{"compound": "monoclinic CsPbHgCl5", "space_group": "C2/c, monoclinic", "method": "r2SCAN+rVV10", "electric field gradient (EFG) V_zz at mercury nuclei [×10²¹ V/m²]": -11.9, "EFG asymmetry parameter η at the Hg site": 0.67, "modulus of the mercury nuclear quadrupole coupling e²Qq/h [MHz]": 111, "highest Hg NQR frequency [MHz]": 59.7}
{"compound": "tetragonal Sc3Ir2In", "space_group": "P4/mmm, tetragonal", "system": "recoil-free γ-ray resonance absorption by iridium-193", "method": "DFT (r2SCAN)", "quadrupole splitting ΔE_Q of Ir [mm/s]": 1.71, "electric field gradient (EFG) V_zz at iridium nuclei [×10²¹ V/m²]": 11.1, "EFG asymmetry parameter η at the Ir site": 0.00}
{"compound": "orthorhombic Y7AuSe5", "space_group": "Cmcm, orthorhombic", "system": "recoil-free γ-ray resonance absorption by gold-197", "method": "r2SCAN+rVV10", "quadrupole splitting ΔE_Q of Au [mm/s]": -1.99, "electric field gradient (EFG) V_zz at gold nuclei [×10²¹ V/m²]": -17.4, "EFG asymmetry parameter η at the Au site": 0.69}
{"compound": "monoclinic Ba2TaO4", "space_group": "C2/m, monoclinic", "method": "r2SCAN+rVV10", "plasma energy ħω_p [eV]": 2.19, "RMS Fermi velocity [×10⁵ m/s]": 6.04, "ρ·λ [×10⁻¹⁶ Ω m²]": 63.3, "lowest Drude plasma frequency [eV]": 0.21, "maximum plasma frequency [eV]": 3.10, "ρ × λ (best axis) [×10⁻¹⁶ Ω m²]": 29.6}
{"compound": "tetragonal ordered Mg0.25Hg0.25Zn0.5Se", "space_group": "I-42m, tetragonal", "method": "r2SCAN+rVV10", "modulus of the mercury nuclear quadrupole coupling e²Qq/h [MHz]": 42.1, "highest Hg NQR frequency [MHz]": 21.0}
{"compound": "rhombohedral Ba3Bi2O8", "space_group": "R-3m, rhombohedral", "system": "holes", "method": "HSE06 with spin–orbit coupling", "Seebeck coefficient (1e+18 cm⁻³ doping, 600 K) [uV/K]": 700, "Seebeck coefficient (1e+19 cm⁻³ doping, 600 K) [uV/K]": 502, "Seebeck coefficient (1e+20 cm⁻³ doping, 600 K) [uV/K]": 311, "Seebeck coefficient (1e+21 cm⁻³ doping, 600 K) [uV/K]": 154}
{"compound": "rhombohedral Sc4Ir2PdZn", "space_group": "R-3m, rhombohedral", "system": "recoil-free γ-ray resonance absorption by iridium-193", "method": "DFT (r2SCAN)", "quadrupole splitting ΔE_Q of Ir [mm/s]": 0.04}
{"compound": "anti-Ruddlesden-Popper Ba4Sb2O", "space_group": "I4/mmm", "system": "electrons", "method": "HSE06 with spin–orbit coupling", "peak thermoelectric power factor per relaxation time at 900 K [×10¹⁰ W/(m K² s)]": 15}
{"compound": "antifluorite Na2Se", "space_group": "Fm-3m", "system": "N on Se's site", "method": "r2SCAN+rVV10 with HSE06 band edges", "trap level E_t − E_v (3+/2+) [eV]": 0.12, "trap depth E_c − E_t (3+/2+) [eV]": 2.92}
{"compound": "KNb3O8", "space_group": "Cmcm", "system": "O vacancy, site 8f at 0 0.3 0.59, in the growth that favours it most", "method": "r2SCAN with HSE06 band edges", "remark": "further charges may be stable", "formation energy (charge +1, Fermi level at VBM) [eV]": -1.11}
{"compound": "Rb2ScSi4O10F", "space_group": "I4/m", "system": "at 300 K", "method": "DFT (r2SCAN)", "median free path of the heat carriers [nm]": 3.3, "median lifetime of heat-carrying phonons [ps]": 2.2}
{"compound": "rhombohedral ZrNb(PO4)3", "space_group": "R3c, rhombohedral", "system": "for T = 300 K", "method": "DFT (r2SCAN)", "κ_ph ∥ a [W/mK]": 1.7, "b-axis lattice thermal conductivity [W/mK]": 1.7, "κ_ph ∥ c [W/mK]": 1.4}
{"compound": "tetragonal Y2CrZnC", "space_group": "P4/mmm, tetragonal", "method": "r2SCAN with spin–orbit coupling", "Cr orbital moment for magnetization along the c axis [μ_B]": -0.015}
{"compound": "rock-salt PbTe", "space_group": "Fm-3m", "system": "Co on Pb's site", "method": "hybrid DFT (HSE06)", "remark": "further charges may be stable", "ZPL position for hole capture by a center of charge -1 [eV]": 0.91, "relaxation energy for hole capture in charge state -1 [eV]": 0.17, "mean phonon energy ħω for hole capture at q = -1 [meV]": 10, "emission peak energy for radiative hole capture in charge state -1 [eV]": 0.74, "emission FWHM at room temperature for hole capture in charge state -1 [eV]": 0.22}
{"compound": "triclinic C32H16Cl2N8Sn", "space_group": "P-1, triclinic", "method": "r2SCAN+rVV10 shifted to the HSE06 gap", "real part of the complex refractive index at 589 nm": 0.67}
{"compound": "hexagonal LaAu2Ga3", "space_group": "P6/mmm, hexagonal", "method": "DFT (r2SCAN)", "electric field gradient (EFG) V_zz at gold nuclei [×10²¹ V/m²]": -13.4, "EFG asymmetry parameter η at the Au site": 0.00}
{"compound": "tetragonal Zr4FeZn", "space_group": "P4/mcc, tetragonal", "method": "r2SCAN with spin–orbit coupling", "Zr orbital moment for magnetization along the c axis [μ_B]": -0.011, "Fe orbital moment for magnetization along the c axis [μ_B]": 0.034, "μ_orb of Zr (spins ∥ a) [μ_B]": -0.011, "μ_orb of Fe (spins ∥ a) [μ_B]": 0.039}
{"compound": "orthorhombic Sr2IrCuGa4", "space_group": "Amm2, orthorhombic", "system": "recoil-free γ-ray resonance absorption by iridium-193", "method": "DFT (r2SCAN)", "quadrupole splitting ΔE_Q of Ir [mm/s]": 2.56, "electric field gradient (EFG) V_zz at iridium nuclei [×10²¹ V/m²]": 16.6, "EFG asymmetry parameter η at the Ir site": 0.02}
{"compound": "monoclinic BaSi(PO4)2", "space_group": "C2/m, monoclinic", "system": "Nb at the Si position (Nb_{Si}), in the growth environment that most promotes this defect", "method": "r2SCAN with HSE06 band edges", "formation energy with the Fermi level at midgap [eV]": 0.98}
{"compound": "orthorhombic manganese tungstate", "space_group": "Cmcm, orthorhombic", "method": "r2SCAN with spin–orbit coupling", "magnetocrystalline anisotropy coefficient [MJ/m³]": 0.051, "MAE [meV per magnetic atom]": 0.027}
{"compound": "orthorhombic V2Pd6Zn", "space_group": "Fmmm, orthorhombic", "method": "r2SCAN with spin–orbit coupling", "V orbital moment for magnetization along the b axis [μ_B]": 0.024, "V orbital moment for magnetization along the c axis [μ_B]": 0.020}
{"compound": "orthorhombic MoIrSi", "space_group": "Pnma, orthorhombic", "method": "DFT (r2SCAN)", "modulus of the iridium nuclear quadrupole coupling e²Qq/h [MHz]": 25.4, "highest Ir NQR frequency [MHz]": 13.4}
{"compound": "orthorhombic NiCu", "space_group": "Pmmn, orthorhombic", "method": "r2SCAN with spin–orbit coupling", "magnetocrystalline anisotropy coefficient [MJ/m³]": 1.08, "MAE [meV per magnetic atom]": 0.15}
{"compound": "tetragonal tin(II) oxysulfate", "space_group": "P-421c, tetragonal", "system": "O monovacancy (V_{O}), 8e site (0.16, 0.72, 0.01)", "method": "r2SCAN with HSE06 band edges", "remark": "further charges may be stable", "trap level E_t − E_v (2+/0) [eV]": 1.01}